First-principles data

We ran r2SCAN molecular dynamics on one impact of a neutral 50 eV Ar atom on initially bare Si(100), with buckled dimers (p(2×2)), after adding 10.2 Cl per nm² (incident along the normal, aimed at a point 0.1 Å from the highest atom, which is Cl, on a line that passes 0.10 Å from Cl 1.0 Å above the top and 1.68 Å from Si at the top, slab at 0 K) (remark: one trajectory, not a mean) and found that its Ar projectile depth at deepest penetration (from the topmost host atom, positive downward) is -1.70 Å, its distance of closest approach between the projectile and any Cl atom is 1.38 Å, its distance of closest approach between the projectile and any Si atom is 2.62 Å, its maximum Si recoil energy in the slab is 11.90 eV and its maximum Cl recoil energy in the slab is 44.42 eV.